Calculated properties

r2SCAN shifted to the HSE06 gap gives TlCu2O4 (C2/c) a calculated absorption onset relative to the band gap of 0.20 eV, an energy at which direct absorption first reaches 10 per micrometre of 1.82 eV, an absorption coefficient at 589 nm from direct transitions of 35 per μm and a photovoltaic efficiency limit of a 0.5 μm film from direct optical transitions of 22.7 %. r2SCAN shifted to the HSE06 gap predicts that Li2YScPd2Sn2 (P-4m2) has a calculated absorption onset relative to the band gap of 0.63 eV, an energy at which direct absorption first reaches 10 per micrometre of 1.12 eV, an absorption coefficient at 589 nm from direct transitions of 39 per μm and a photovoltaic efficiency limit of a 0.5 μm film from direct optical transitions of 6.7 %. r2SCAN+rVV10 shifted to the HSE06 gap gives BiSb3Te6 (P2_1/m) a calculated absorption onset relative to the band gap of 0.27 eV, an energy at which direct absorption first reaches 10 per micrometre of 1.24 eV, an absorption coefficient at 589 nm from direct transitions of 63 per μm and a photovoltaic efficiency limit of a 0.5 μm film from direct optical transitions of 16.3 %. r2SCAN+rVV10 shifted to the HSE06 gap predicts that FrPdH (Cmcm) has a calculated absorption onset relative to the band gap of 0.11 eV, an energy at which direct absorption first reaches 10 per micrometre of 2.53 eV, an absorption coefficient at 589 nm from direct transitions of 2.8 per μm and a photovoltaic efficiency limit of a 0.5 μm film from direct optical transitions of 21.3 %.